1. LaY2In9 (P4/mmm): DFT-r2SCAN formation energy from the elements -0.55 eV/atom
2. Sc2MgZn16 (R3m): DFT-r2SCAN density of states at the Fermi level 0.25 per eV per atom
3. Ti2AuZn6 (Cmmm): DFT-r2SCAN occupation n_3d per Ti atom 3.2, centroid of the occupied Ti 3d PDOS (EF = 0) -1.21 eV, occupation n_5d per Au atom 9.7, centroid of the occupied Au 5d PDOS (EF = 0) -5.38 eV, occupation n_3d per Zn atom 10, centroid of the occupied Zn 3d PDOS (EF = 0) -7.55 eV
4. Sc8C3OS4 (R-3m): DFT-r2SCAN occupation n_3p per S atom 4.8, centroid of the occupied S 3p PDOS (EF = 0) -4.90 eV
5. C24H38N8O8 (P-1): DFT-HSE06 calculated smallest direct gap 3.51 eV, bandgap calculated with spin–orbit coupling (SOC) 3.42 eV
6. SrMoNiP2 (I-4m2): DFT-r2SCAN formation energy from the elements -0.86 eV/atom
7. NdCrS3 (Pnma): DFT-r2SCAN Bader partial charge averaged over Nd sites 1.96 e, Bader partial charge averaged over Cr sites 1.40 e, Bader partial charge averaged over S sites -1.12 e
8. hydrazoic acid (Cc): r2SCAN+rVV10 shifted to the HSE06 gap direct-transition absorption onset at α = 1 × 10⁴ cm⁻¹ 5.51 eV, calculated energy difference ΔE (absorption onset minus band gap) 0.08 eV, direct-transition absorption onset at α = 10 × 10⁴ cm⁻¹ 6.45 eV, direct-transition absorption coefficient α(589 nm) 0.00 per μm, maximum theoretical PV efficiency for a 0.5-micrometer-thick absorber (direct absorption only) 0.0 %